Simulation summary

rev-vdW-DF2 gives Cl loss from AlCl3* to give AlCl2* and Cl* on the Al-terminated (110) facet of Al3Ti already carrying 15.0 F adatoms per nm² (cell cross-section 1.4 nm^2) (remark: this method missed its lab check on clean surfaces' barriers; the saddle has no imaginary mode on a rigid slab; the surface itself rearranges; counts from the reactant's rearranged layer; may include a further rebuilding of the surface; any barrier to entering the layer is left out) a transition-state energy referenced to the vapour-phase reactant of -0.48 eV.